Calculated properties

Formula & Space group & Method & Result \\
\hline
Mo$_{6}$Na$_{2}$Se$_{3}$S$_{3}$ & P2$_{1}$/m & r2SCAN+rVV10 & elongation ratio of the Wulff shape 4.52; degree of flatness of the equilibrium particle shape 1.01; percentage of total facet area from the dominant form in the equilibrium morphology 29 %; average surface energy of the equilibrium crystal shape 0.40 J m⁻²; E$_{form}$ (5 nm NP) -0.706 eV/atom; degree of sphericity of the equilibrium crystal habit 0.73 \\
SnIrV$_{6}$ & Pm$\bar{3}$ & r²SCAN & elongation ratio of the Wulff shape 1; degree of flatness of the equilibrium particle shape 1; percentage of total facet area from the dominant form in the equilibrium morphology 31 %; average surface energy of the equilibrium crystal shape 2.45 J m⁻²; E$_{form}$ (5 nm NP) -0.018 eV/atom; degree of sphericity of the equilibrium crystal habit 0.97 \\
CdHg$_{2}$Te$_{3}$ & Cc & r2SCAN+rVV10 & elongation ratio of the Wulff shape 1; degree of flatness of the equilibrium particle shape 1.03; average surface energy of the equilibrium crystal shape 0.30 J m⁻²; E$_{form}$ (5 nm NP) -0.191 eV/atom; degree of sphericity of the equilibrium crystal habit 0.90 \\
NaTiW5Si12N24 & Pm & r2SCAN+rVV10 & elongation ratio of the Wulff shape 1.04; degree of flatness of the equilibrium particle shape 10.44; average surface energy of the equilibrium crystal shape 0.66 J m⁻²; degree of sphericity of the equilibrium crystal habit 0.43 \\